Calculated properties

| Formula | System | Method | Remark | Result |
|---|---|---|---|---|
| amorphous InZnO_x (In/Zn = 1/5) | O atom (bonded to 4 Zn; 3.89 Å from the defect) at interstitial H (charge -1; as H on metal; nearest metals Zn at 1.6 Å, Zn at 1.7 Å, Zn at 2.4 Å, Zn at 2.6 Å and Zn at 3.1 Å) | LAK on r²SCAN geometries | such values missed their lab check; a learned potential made the glass; usually not the lowest form at this charge | oxygen-17 quadrupolar coupling C_Q 2.85 MHz |
| amorphous In-Ga-Zn oxide (In:Ga:Zn = 1:3:6) | O atom (bonded to 2 Ga and 1 Zn; 3.13 Å from the defect) at an O vacancy holding one H (charge -1; as H on metal; the missing O was bonded to 1 Ga and 3 Zn; nearest metals Ga at 1.7 Å, Zn at 2.0 Å, Zn at 2.7 Å, Zn at 3.1 Å and Zn at 3.2 Å) | HSE06 on r²SCAN geometries | such values missed their lab check; a learned potential made the glass; it may ionize in a larger cell; metals trap two of the electrons, and in HSE06 such forms are almost never as stable as charge +1 | oxygen-17 quadrupolar coupling C_Q 6.07 MHz |
| amorphous InGaO_x (In/Ga = 1/1) | O atom (bonded to 2 In and 1 Ga; 1.88 Å from the defect) at interstitial H (charge -1; as a hydroxyl; nearest metals Ga at 2.5 Å, In at 2.6 Å, Ga at 2.8 Å, In at 3.2 Å and In at 3.3 Å) | LAK on r²SCAN geometries | such values missed their lab check; a learned potential made the glass; metals trap two of the electrons, and in HSE06 such forms are almost never as stable as charge +1 | oxygen-17 quadrupolar coupling C_Q -4.45 MHz |
| a-InGaZnO4 (low density, 5.24 g/cc) | O atom (bonded to 2 In, 1 Ga and 1 Zn; 3.17 Å from the defect) (the higher in coupling of 2 such) at an O vacancy (charge +2; the missing O was bonded to 2 Ga and 1 Zn; nearest metals Zn at 2.3 Å, Ga at 2.5 Å, Ga at 2.7 Å, In at 3.3 Å and Ga at 3.8 Å) | HSE06 on r²SCAN geometries | such values missed their lab check; a learned potential made the glass; includes a lasting rearrangement of the glass | oxygen-17 quadrupolar coupling C_Q 2.21 MHz |
| amorphous mixed oxide of indium, gallium and zinc in the atomic proportions 2:2:1 | O atom (bonded to 1 Ga and 2 Zn at 1.86 to 2.02 Å), defect-free quenched configuration #8 | r²SCAN | such values missed their lab check; a learned potential made the glass | oxygen-17 quadrupolar coupling C_Q -2.60 MHz; EFG asymmetry parameter η 0.48 |
| amorphous InGaO_x (In/Ga = 3/1) | O atom (bonded to 4 In; 3.61 Å from the defect) at interstitial H (charge -1; as H on metal; nearest metals In at 1.8 Å, In at 2.0 Å, Ga at 3.3 Å, Ga at 3.4 Å and Ga at 3.5 Å) | HSE06 on r²SCAN geometries | such values missed their lab check; a learned potential made the glass; usually not the lowest form at this charge; includes a lasting rearrangement of the glass | oxygen-17 quadrupolar coupling C_Q 1.82 MHz |
| amorphous mixed oxide of indium, gallium and zinc in the atomic proportions 5:1:6 | O atom (bonded to 1 In, 1 Ga and 1 Zn at 1.91 to 2.08 Å), defect-free quenched configuration #2 | HSE06 on r²SCAN geometries | such values missed their lab check; a learned potential made the glass | oxygen-17 quadrupolar coupling C_Q -3.51 MHz |
| amorphous mixed oxide of indium, gallium and zinc in the atomic proportions 2:1:1 | O atom (bonded to 4 In; 3.35 Å from the defect) at an O vacancy (charge 0; the missing O was bonded to 1 In, 1 Ga and 1 Zn; nearest metals Zn at 1.5 Å, Ga at 1.7 Å, In at 2.1 Å, Ga at 2.9 Å and Zn at 3.5 Å) | LAK on r²SCAN geometries | such values missed their lab check; a learned potential made the glass | oxygen-17 quadrupolar coupling C_Q -0.95 MHz |
| amorphous mixed oxide of indium, gallium and zinc in the atomic proportions 1:2:1 | O atom (bonded to 2 Ga and 1 Zn; 2.87 Å from the defect) at an O vacancy (charge 0; the missing O was bonded to 1 In and 2 Ga; nearest metals Ga at 1.4 Å, In at 1.7 Å, Ga at 2.9 Å, Zn at 3.3 Å and Ga at 3.4 Å) | r²SCAN | such values missed their lab check; a learned potential made the glass | oxygen-17 quadrupolar coupling C_Q 4.07 MHz; EFG asymmetry parameter η 0.35 |
| amorphous mixed oxide of indium, gallium and zinc in the atomic proportions 3:1:2 | O atom (bonded to 1 In, 1 Ga and 2 Zn; 3.65 Å from the defect) at an O vacancy (charge +2; the missing O was bonded to 1 In, 2 Ga and 1 Zn; nearest metals Zn at 2.0 Å, In at 2.1 Å, Ga at 2.2 Å, Ga at 2.3 Å and In at 3.7 Å) | HSE06 on r²SCAN geometries | such values missed their lab check; a learned potential made the glass; includes a lasting rearrangement of the glass | oxygen-17 quadrupolar coupling C_Q -3.50 MHz |
| amorphous mixed oxide of indium, gallium and zinc in the atomic proportions 4:2:3 | O atom (bonded to 2 In and 1 Zn at 1.96 to 2.08 Å), defect-free quenched configuration #5 | LAK on r²SCAN geometries | such values missed their lab check; a learned potential made the glass | oxygen-17 quadrupolar coupling C_Q 3.39 MHz |
| amorphous mixed oxide of indium, gallium and zinc in the atomic proportions 1:1:4 | O atom (bonded to 1 In, 1 Ga and 1 Zn; 3.14 Å from the defect) at interstitial H (charge -1; as a hydroxyl; nearest metals Zn at 2.4 Å, Zn at 2.6 Å, Zn at 2.6 Å, Ga at 2.7 Å and In at 2.7 Å) | HSE06 on r²SCAN geometries | such values missed their lab check; a learned potential made the glass; the structure isn't a minimum in HSE06; it may ionize in a larger cell; metals trap two of the electrons, and in HSE06 such forms are almost never as stable as charge +1 | oxygen-17 quadrupolar coupling C_Q 5.31 MHz |
| amorphous mixed oxide of indium, gallium and zinc in the atomic proportions 1:1:2 | O atom (bonded to 1 In, 1 Ga and 1 Zn; 2.76 Å from the defect) at interstitial H (charge +1; as a hydroxyl; nearest metals Zn at 2.5 Å, Zn at 2.6 Å, In at 2.7 Å, In at 2.8 Å and Ga at 2.9 Å) | r²SCAN | such values missed their lab check; a learned potential made the glass; includes a lasting rearrangement of the glass | oxygen-17 quadrupolar coupling C_Q 4.06 MHz; EFG asymmetry parameter η 0.24 |
| amorphous InGaO_x (In/Ga = 2/1) | O atom (bonded to 4 In; 3.24 Å from the defect) at interstitial H (charge +1; as a hydroxyl; nearest metals Ga at 2.3 Å, Ga at 2.5 Å, In at 2.7 Å, In at 3.1 Å and In at 3.3 Å) | r²SCAN | such values missed their lab check; a learned potential made the glass; includes a lasting rearrangement of the glass | oxygen-17 quadrupolar coupling C_Q 1.31 MHz; EFG asymmetry parameter η 0.67 |
| amorphous In-Ga-Zn oxide (In:Ga:Zn = 3:2:1) | O atom (bonded to 3 In; 3.13 Å from the defect) at an O vacancy holding one H (charge -1; as H on metal; the missing O was bonded to 2 In, 1 Ga and 1 Zn; nearest metals Ga at 2.1 Å, In at 2.1 Å, Zn at 2.4 Å, In at 2.5 Å and In at 3.6 Å) | r²SCAN | such values missed their lab check; a learned potential made the glass; metals trap two of the electrons, and in HSE06 such forms are almost never as stable as charge +1; includes a lasting rearrangement of the glass | oxygen-17 quadrupolar coupling C_Q 4.49 MHz; EFG asymmetry parameter η 0.45 |
| amorphous InGaO_x (In/Ga = 1/5) | O atom (bonded to 3 In; 2.66 Å from the defect) at interstitial H (charge -1; as H on metal; nearest metals Ga at 1.5 Å, Ga at 2.8 Å, Ga at 3.1 Å, Ga at 3.3 Å and In at 3.4 Å) | HSE06 on r²SCAN geometries | such values missed their lab check; a learned potential made the glass; usually not the lowest form at this charge | oxygen-17 quadrupolar coupling C_Q 6.62 MHz |
| amorphous mixed oxide of indium, gallium and zinc in the atomic proportions 1:3:2 | O atom (bonded to 1 In, 2 Ga and 1 Zn at 1.91 to 2.20 Å), defect-free quenched configuration #5 | r²SCAN with semicore states | such values missed their lab check; a learned potential made the glass | oxygen-17 quadrupolar coupling C_Q 2.46 MHz |
| amorphous GaZnO_x (Ga/Zn = 1/5) | O atom (bonded to 4 Zn; 3.34 Å from the defect) at an O vacancy holding one H (charge +1; as H on metal; the missing O was bonded to 4 Zn; nearest metals Zn at 1.8 Å, Zn at 1.9 Å, Zn at 1.9 Å, Zn at 2.7 Å and Ga at 3.8 Å) | LAK on r²SCAN geometries | such values missed their lab check; a learned potential made the glass; the sign means little, as η is near 1 | oxygen-17 quadrupolar coupling C_Q -1.86 MHz |
| amorphous mixed oxide of indium, gallium and zinc in the atomic proportions 1:4:1 | O atom (bonded to 2 Ga and 1 Zn; 3.37 Å from the defect) at interstitial H (charge -1; as a hydroxyl; nearest metals Ga at 2.4 Å, Zn at 2.6 Å, In at 2.8 Å, In at 2.9 Å and Ga at 3.2 Å) | HSE06 on r²SCAN geometries | such values missed their lab check; a learned potential made the glass; metals trap two of the electrons, and in HSE06 such forms are almost never as stable as charge +1 | oxygen-17 quadrupolar coupling C_Q 4.47 MHz |
| Ga2O3 in the amorphous phase | O atom (bonded to 3 Ga; 3.69 Å from the defect) at an O vacancy holding one H (charge +1; as H on metal; the missing O was bonded to 3 Ga; nearest metals Ga at 1.8 Å, Ga at 2.0 Å, Ga at 2.3 Å, Ga at 3.1 Å and Ga at 3.2 Å) | r²SCAN | such values missed their lab check; a learned potential made the glass | oxygen-17 quadrupolar coupling C_Q 5.32 MHz; EFG asymmetry parameter η 0.34 |
| amorphous GaZnO_x (Ga/Zn = 1/2) | O atom (bonded to 4 Zn; 2.99 Å from the defect) at interstitial H (charge +1; as a hydroxyl; nearest metals Ga at 2.4 Å, Zn at 2.4 Å, Zn at 2.4 Å, Zn at 2.7 Å and Zn at 2.9 Å) | LAK on r²SCAN geometries | such values missed their lab check; a learned potential made the glass; includes a lasting rearrangement of the glass | oxygen-17 quadrupolar coupling C_Q 2.29 MHz |
| amorphous mixed oxide of indium, gallium and zinc in the atomic proportions 2:1:2 | O atom (bonded to 1 In, 1 Ga and 2 Zn; 3.67 Å from the defect) at interstitial H (charge +1; as a hydroxyl; nearest metals Zn at 2.4 Å, Zn at 2.5 Å, In at 2.8 Å, Ga at 3.0 Å and In at 3.1 Å) | r²SCAN | such values missed their lab check; a learned potential made the glass | oxygen-17 quadrupolar coupling C_Q 2.30 MHz; EFG asymmetry parameter η 0.67 |
| amorphous InGaO_x (In/Ga = 1/2) | O atom (bonded to 1 In and 2 Ga; 3.25 Å from the defect) at interstitial H (charge -1; as a hydroxyl; nearest metals In at 2.6 Å, In at 2.7 Å, Ga at 2.9 Å, Ga at 3.0 Å and Ga at 3.2 Å) | r²SCAN | such values missed their lab check; a learned potential made the glass; metals trap two of the electrons, and in HSE06 such forms are almost never as stable as charge +1; includes a lasting rearrangement of the glass | oxygen-17 quadrupolar coupling C_Q 3.29 MHz; EFG asymmetry parameter η 0.63 |
| amorphous mixed oxide of indium, gallium and zinc in the atomic proportions 2:1:3 | O atom (bonded to 2 In and 1 Ga at 1.85 to 2.14 Å), defect-free quenched configuration #2 | r²SCAN with semicore states | such values missed their lab check; a learned potential made the glass | oxygen-17 quadrupolar coupling C_Q 4.49 MHz |
| amorphous GaZnO_x (Ga/Zn = 5/1) | O atom (bonded to 4 Ga at 1.91 to 2.16 Å), defect-free quenched configuration #1 | LAK on r²SCAN geometries | such values missed their lab check; a learned potential made the glass | oxygen-17 quadrupolar coupling C_Q -2.63 MHz |